Calculations on TiTe5 (Cmmm) with AM05 yield a degree of spin polarisation around E_F of 24.55 % and a maximum site-projected spin moment of 0.643 Bohr magnetons.
Calculations on FeZn6 (Fm-3m) (ferromagnetic configuration) with hybrid DFT (HSE06) (remark: doubtful) yield a degree of spin polarisation around E_F of -10.51 %.
Calculations on CaMnAl6 (P4/mmm) with DFT-PBEsol (remark: doubtful) yield a degree of spin polarisation around E_F of -23.02 %.
Calculations on Ti3VS3Se5 (P3m1) with r2SCAN+D3(BJ) yield a degree of spin polarisation around E_F of 10.02 % and a maximum site-projected spin moment of 1.162 Bohr magnetons.